Task: estimate the transition-state theory on optB88-vdW//r²SCAN+rVV10 (no better than guessing on published processes) result for the initial uptake of HfCl4 after the inhibitor bis(dimethylamino)dimethylsilane (100 Pa; a layer with a one-molecule gap in each cell wherever it stays) on a-WO3 (4.1 OH/nm², model of W native oxide) vs. a-SiO2 (4.1 OH/nm²) (under 10 Pa of precursor) (remark: r2SCAN+rVV10 missed its lab check on sticking probabilities; first steps on ideal surfaces, not a film's selectivity; one patch of a glass that a learned potential made; the slab has a lower form; this approach missed its lab check on selectivity; uptake on SiO2 may be too high; uptake on oxidised W may be too high).
Answer: log10(rate on oxidised W / rate on SiO2) at 150 °C 0.1, log10(rate on oxidised W / rate on SiO2) at 250 °C 0.5 and log10(rate on oxidised W / rate on SiO2) at 350 °C 1.0